Calculated properties

Sc-Bi compound Sc₅Bi₃ (P6₃/mcm) by r2SCAN+rVV10 (remark: the magnetic order is undecided) -> net magnetization 0.18 μB/atom
KSnSiP2 (C2/m) by DFT-HSE06 -> calculated direct band gap 1.85 eV
strontium gallium oxide (Sr₃GaO) (Imma) by DFT-r2SCAN -> volume 26.8 Å³ per atom
beta-ZrSi (Cmcm) by DFT-r2SCAN -> bulk modulus B_0 150 GPa